First-principles data

crystal & space group & system & experimental value & method & remark & result \\
\hline
Li₅O(BO₃) & P1 & - & - & DFT (r2SCAN) & - & V/N 9.0 Å3/atom \\
LaInS₂ & R3̄m & - & - & r2SCAN+rVV10 & - & ρ 4.63 g/cm³; E_hull (compound itself excluded from the hull) 145 meV/atom; E_coh 4.88 eV/atom \\
KNa₂Cu₃As₂ & R3̄m & - & - & DFT-PBE & - & ρ 4.13 g/cm³; E_hull (compound itself excluded from the hull) -26 meV/atom; E_coh 2.78 eV/atom \\
ScTa₃Os₂Pt₂ & P4/mmm & - & - & DFT-PBE & - & ρ 16.79 g/cm³; E_hull (compound itself excluded from the hull) 86 meV/atom; E_coh 7.58 eV/atom; density of states at the Fermi level 0.93 per eV per atom \\
Cs₂Tl₅Br₇ & R3̄m & - & - & r2SCAN+rVV10 & - & ρ 6.59 g/cm³; E_hull (compound itself excluded from the hull) 12 meV/atom; E_coh 2.95 eV/atom \\
K₂NaTiF₆ & Fm3̄m & - & - & DFT (r2SCAN) & - & ρ 3.00 g/cm³; E_hull (compound itself excluded from the hull) -41 meV/atom; E_coh 4.62 eV/atom \\
CoP₂ & P2₁/c & - & - & DFT (r2SCAN) & - & total magnetic moment per atom 0.00 μB/atom \\
Co₅Pd₄H & I4/mmm & double counting: fixed, kelvin: 600 & - & PBEsol+DMFT at 600 K with a fixed double counting, paramagnetic & - & gap in the paramagnetic DMFT spectral function 0.0 eV; DFT+DMFT mass enhancement factor 4.4; DMFT electronic specific heat coefficient per formula unit 311.1 mJ/(mol K²); largest long-lived local moment along one axis in paramagnetic DMFT 1.7 μB; largest single-axis instantaneous local moment from dynamical mean-field theory 1.88 μB \\
NaMg₂PBr₂ & P3̄m1 & - & - & r2SCAN+rVV10 & - & V/N 22.4 Å3/atom \\
LaPtP & P63/mmc & - & - & DFT (r2SCAN) & - & total magnetic moment per atom 0.00 μB/atom \\
PdCl3 & C2/c & - & - & r2SCAN+rVV10 & - & ΔE_f -0.57 eV/atom \\
GaCr(BO₃)₂ & R3̄ & - & - & r2SCAN+U & - & ρ 4.61 g/cm³; E_hull (compound itself excluded from the hull) 0 meV/atom \\
Ho₂Au & I4/mmm & - & - & DFT (r2SCAN) & 4f moments left out; the magnetic order is undecided & max. atomic moment 0.21 μB; saturation magnetic polarisation J_s 0.00 T; Fermi-level spin polarization magnitude 0.0 %; magnetic energy difference ΔE = E_other − E_FM (lowest-energy other order) -4 meV per magnetic atom \\
K2ReCl6 & P21/c & - & K2ReCl6 (Fm-3m): ordered moment 2.6 μB (for Re, neutron diffraction) & DFT (r2SCAN) & - & max. atomic moment 1.84 μB; saturation magnetic polarisation J_s 0.00 T; magnetic energy difference ΔE = E_other − E_FM (lowest-energy other order) -9 meV per magnetic atom \\
K₃TlV₂O₈ & P3̄m1 & - & - & DFT (r2SCAN) & - & total magnetic moment per atom 0.00 μB/atom \\
Li₂V₅O₁₂ & P1 & - & - & r2SCAN+U & - & total magnetic moment per atom 0.00 μB/atom \\
V₄O₄Cl & Pmmn & - & - & r2SCAN+rVV10 & - & ΔE_f -2.24 eV/atom \\
Be₅Al₃B₄ & P4̄m2 & - & - & DFT-PBE & - & compression modulus 141 GPa \\
NaBa₃TaO₆ & R3̄c & - & - & r2SCANh & - & total magnetic moment per atom 0.00 μB/atom \\
Ti₃TaAl₄ & I4/mmm & - & - & DFT-PBE & - & elastic shear modulus 73 GPa; Young's modulus 184 GPa \\
LaNiZn₄Ge₂ & P4/mmm & - & - & DFT (r2SCAN) & - & calculated band gap 0.00 eV \\
FeF₄ & I4/mmm & - & - & r2SCAN linear response, mean field & - & T_N^MFA (linear response) 105 K \\
CoF₃ & Imma & - & CoF3 (R-3c): formation enthalpy -193.8 kcal/mol (298 K) & r2SCAN+U & - & ΔE_f -2.12 eV/atom \\
RbCdIn₂P₃ & P6₃/mmc & - & - & DFT (r2SCAN) & - & ρ 4.56 g/cm³; E_hull (compound itself excluded from the hull) 33 meV/atom; E_coh 2.78 eV/atom \\
ZrSe₃ & P2₁/m & - & optical gap 1.25 eV (ZrSe3 type) & hybrid DFT (HSE06) & - & calculated band gap 1.03 eV \\
IrCuH₈ & I4̄ & - & - & r2SCAN+D4 & - & ρ 5.95 g/cm³ \\
YPd₂As₂ & I4/mmm & - & - & DFT (r2SCAN) & - & total magnetic moment per atom 0.00 μB/atom \\
In3SbSeS2 & Pmm2 & - & - & r2SCAN+rVV10 & - & ρ 4.75 g/cm³; E_hull (compound itself excluded from the hull) 106 meV/atom; E_coh 3.29 eV/atom \\
ZnFe2CrO6 & R3 & - & - & r2SCAN+U & - & V/N 10.0 Å3/atom \\
ZnMn(CO₃)₂ & R3̄ & - & - & r2SCAN+U & - & ρ 4.06 g/cm³; E_hull (compound itself excluded from the hull) 1 meV/atom \\
CaBe2Ge2-type YIr₂Si₂ & - & - & - & DFT (r2SCAN) & - & ρ 10.61 g/cm³; E_hull (compound itself excluded from the hull) 28 meV/atom; E_coh 6.69 eV/atom; density of states at the Fermi level 0.44 per eV per atom \\
MgCoMnF₆ & Cmmm & - & - & r2SCAN+U & - & total magnetic moment per atom 0.56 μB/atom \\